We ran G₀W₀@r2SCAN (with r2SCAN's spin-orbit coupling added) on chalcopyrite silver aluminium sulfide and found that its theoretical direct QP gap (G₀W₀+SOC) is 3.43 eV and its theoretical G₀W₀+SOC gap difference Eg(direct) − Eg(fundamental) is 0.00 eV.
We ran G₀W₀@r2SCAN (with r2SCAN's spin-orbit coupling added) on Sr₃Ga₂O₆ in I4/mmm, no. 139 and found that its theoretical direct QP gap (G₀W₀+SOC) is 4.13 eV and its theoretical G₀W₀+SOC gap difference Eg(direct) − Eg(fundamental) is 0.71 eV.
When Hg₂GeTe₄ in I4̄, no. 82 is calculated with G₀W₀@r2SCAN (with r2SCAN's spin-orbit coupling added), the theoretical direct QP gap (G₀W₀+SOC) is 0.60 eV and the theoretical G₀W₀+SOC gap difference Eg(direct) − Eg(fundamental) is 0.00 eV.
When BaLa2ZnS5 in I4/mcm is calculated with G₀W₀@r2SCAN (with r2SCAN's spin-orbit coupling added), the theoretical direct QP gap (G₀W₀+SOC) is 2.63 eV and the theoretical G₀W₀+SOC gap difference Eg(direct) − Eg(fundamental) is 0.00 eV.
We ran G₀W₀@r2SCAN (with r2SCAN's spin-orbit coupling added) on Pb₃TiO₅ in P2₁, no. 4 and found that its theoretical direct QP gap (G₀W₀+SOC) is 3.99 eV and its theoretical G₀W₀+SOC gap difference Eg(direct) − Eg(fundamental) is 0.24 eV.
We ran G₀W₀@r2SCAN (with r2SCAN's spin-orbit coupling added) on AgInTe₂ (silver indium telluride) in P4̄m2, no. 115 and found that its theoretical direct QP gap (G₀W₀+SOC) is 0.48 eV and its theoretical G₀W₀+SOC gap difference Eg(direct) − Eg(fundamental) is 0.00 eV.
We ran G₀W₀@r2SCAN (with r2SCAN's spin-orbit coupling added) on ZrMo2O8 in P-3m1 and found that its theoretical direct QP gap (G₀W₀+SOC) is 5.31 eV and its theoretical G₀W₀+SOC gap difference Eg(direct) − Eg(fundamental) is 0.07 eV.
We ran G₀W₀@r2SCAN (with r2SCAN's spin-orbit coupling added) on YAl₃N₄ in Cm, no. 8 and found that its theoretical direct QP gap (G₀W₀+SOC) is 4.69 eV and its theoretical G₀W₀+SOC gap difference Eg(direct) − Eg(fundamental) is 0.59 eV.
We ran G₀W₀@r2SCAN on B₆P (boron subphosphide) in R3̄m, no. 166 and found that its theoretical direct QP gap (G₀W₀+SOC) is 3.63 eV and its theoretical G₀W₀+SOC gap difference Eg(direct) − Eg(fundamental) is 0.27 eV.
When LaSbS₃ in P2₁/c, no. 14 is calculated with G₀W₀@r2SCAN (with r2SCAN's spin-orbit coupling added), the theoretical direct QP gap (G₀W₀+SOC) is 3.04 eV and the theoretical G₀W₀+SOC gap difference Eg(direct) − Eg(fundamental) is 0.33 eV.
We ran G₀W₀@r2SCAN (with r2SCAN's spin-orbit coupling added) on MgTe (magnesium telluride) in F4̄3m, no. 216 and found that its theoretical direct QP gap (G₀W₀+SOC) is 4.10 eV and its theoretical G₀W₀+SOC gap difference Eg(direct) − Eg(fundamental) is 0.04 eV.
When LaSb₃Te₆ in P2₁/m, no. 11 is calculated with G₀W₀@r2SCAN (with r2SCAN's spin-orbit coupling added), the theoretical direct QP gap (G₀W₀+SOC) is 0.86 eV and the theoretical G₀W₀+SOC gap difference Eg(direct) − Eg(fundamental) is 0.16 eV.
When Ag₄Hg₃Sn₂Se₉ in P1, no. 1 is calculated with G₀W₀@r2SCAN (with r2SCAN's spin-orbit coupling added), the theoretical direct QP gap (G₀W₀+SOC) is 0.99 eV and the theoretical G₀W₀+SOC gap difference Eg(direct) − Eg(fundamental) is 0.00 eV.
We ran G₀W₀@r2SCAN (with r2SCAN's spin-orbit coupling added) on PbSe (lead(II) selenide) in Cmcm, no. 63 and found that its theoretical direct QP gap (G₀W₀+SOC) is 1.03 eV and its theoretical G₀W₀+SOC gap difference Eg(direct) − Eg(fundamental) is 0.04 eV.
When Tl₂CaSe₂ in R3̄m, no. 166 is calculated with G₀W₀@r2SCAN (with r2SCAN's spin-orbit coupling added), the theoretical direct QP gap (G₀W₀+SOC) is 1.96 eV and the theoretical G₀W₀+SOC gap difference Eg(direct) − Eg(fundamental) is 0.31 eV.
When Bi₂O₂Se (bismuth oxyselenide) in I4/mmm, no. 139 is calculated with G₀W₀@r2SCAN (with r2SCAN's spin-orbit coupling added), the theoretical direct QP gap (G₀W₀+SOC) is 1.76 eV and the theoretical G₀W₀+SOC gap difference Eg(direct) − Eg(fundamental) is 0.80 eV.
We ran G₀W₀@r2SCAN (with r2SCAN's spin-orbit coupling added) on Ge4Se3S in Pmn21 and found that its theoretical direct QP gap (G₀W₀+SOC) is 1.02 eV and its theoretical G₀W₀+SOC gap difference Eg(direct) − Eg(fundamental) is 0.02 eV.
When Ba₃Sr₄O₇ in R3̄m, no. 166 is calculated with G₀W₀@r2SCAN (with r2SCAN's spin-orbit coupling added), the theoretical direct QP gap (G₀W₀+SOC) is 4.70 eV and the theoretical G₀W₀+SOC gap difference Eg(direct) − Eg(fundamental) is 0.00 eV.
When SrAu₂O₄ in I4₁/a, no. 88 is calculated with G₀W₀@r2SCAN (with r2SCAN's spin-orbit coupling added), the theoretical direct QP gap (G₀W₀+SOC) is 3.21 eV and the theoretical G₀W₀+SOC gap difference Eg(direct) − Eg(fundamental) is 0.00 eV.
We ran G₀W₀@r2SCAN (with r2SCAN's spin-orbit coupling added) on Ca3SnSe4 in P4/mmm and found that its theoretical direct QP gap (G₀W₀+SOC) is 0.88 eV and its theoretical G₀W₀+SOC gap difference Eg(direct) − Eg(fundamental) is 0.02 eV.
When Sr₂GeSe₄ in P2₁/m, no. 11 is calculated with G₀W₀@r2SCAN (with r2SCAN's spin-orbit coupling added), the theoretical direct QP gap (G₀W₀+SOC) is 2.89 eV and the theoretical G₀W₀+SOC gap difference Eg(direct) − Eg(fundamental) is 0.02 eV.
We ran G₀W₀@r2SCAN on ferruccite (sodium fluoroborate) and found that its theoretical direct QP gap (G₀W₀+SOC) is 14.42 eV and its theoretical G₀W₀+SOC gap difference Eg(direct) − Eg(fundamental) is 0.28 eV.
When AgCdGaTe3 in Cm is calculated with G₀W₀@r2SCAN (with r2SCAN's spin-orbit coupling added), the theoretical direct QP gap (G₀W₀+SOC) is 0.73 eV and the theoretical G₀W₀+SOC gap difference Eg(direct) − Eg(fundamental) is 0.00 eV.
When InAl₃As₄ in P4̄3m, no. 215 is calculated with G₀W₀@r2SCAN (with r2SCAN's spin-orbit coupling added), the theoretical direct QP gap (G₀W₀+SOC) is 2.35 eV and the theoretical G₀W₀+SOC gap difference Eg(direct) − Eg(fundamental) is 0.00 eV.